First-principles data

* Pt2PdGe in Fmmm: PBEsol+DMFT largest paramagnetic-state d-shell local moment at long times 0.000 Bohr magnetons, max. d-shell μ_inst 0.758 Bohr magnetons, m*/m_band 1.012
* monoclinic KVBr6 in C2/m, monoclinic: HSE06 hybrid DFT V/N 37 A^3/atom
* tetragonal Mo2RuAg in P4mm, tetragonal: PET-OMAD-S (machine-learned potential) G_VRH 21.06 GPa, E_VRH 61.05 GPa, c11 247.2 GPa, c12 229.9 GPa, c13 184.6 GPa, c33 194.0 GPa
* Ba2Y2O5 in Ima2: HSE06 hybrid DFT E_f -3.2 eV atom⁻¹